Compound	Symmetry	Functional	Result
Al4AsN3	Cm, no. 8	LAK	calculated Eg^dir 0.291 eV
Sn2GePb5	Pmm2	DFT (r2SCAN)	D(E) averaged from about 0.2 eV below to about 0.2 eV above EF 0.183 states/eV per atom